CO2 [P42/mnm]
functional: DFT (PBEsol)
remark: doubtful: it includes the strain energy of another functional's geometry
ΔH_f: -1.3 eV per atom

WIn3Sc3O12 [R3]
functional: DFT (LDA)
remark: doubtful: it includes the strain energy of another functional's geometry
ΔH_f: -2.9 eV per atom

V4AlGa [Cmmm]
functional: DFT (r2SCAN)
ΔH_f: -0.2 eV per atom

WC-type ZrTe
functional: DFT (PBEsol)
ΔH_f: -1.0 eV per atom

ReMoTe4 [P2_1/m]
functional: PET-OMAD-S (machine-learned potential)
remark: doubtful: it includes the strain energy of another functional's geometry
ΔH_f: -0.1 eV per atom

NbWRe2Te8 [Pmm2]
functional: DFT (LDA)
remark: doubtful: it includes the strain energy of another functional's geometry
ΔH_f: 0.0 eV per atom

In3BN2As2 [Cm]
functional: MS1
remark: doubtful: it includes the strain energy of another functional's geometry
ΔH_f: 0.1 eV per atom

Sn2CuAg2Ni3 [Pm]
functional: hybrid DFT (HSE06)
remark: doubtful: it includes the strain energy of another functional's geometry
ΔH_f: 0.0 eV per atom

GaAgU [P6_3/mmc]
functional: SevenNet-0 (machine-learned potential)
ΔH_f: -0.1 eV per atom

Sn2Au3Ni3 [Pm]
functional: PET-OMat-S (machine-learned potential)
ΔH_f: 0.0 eV per atom

Mg2PbSe2Te [P3m1]
functional: DFT (PBEsol)
ΔH_f: -0.9 eV per atom

Cu3Mg2Si [R-3m]
functional: DFT (r2SCAN)
ΔH_f: -0.2 eV per atom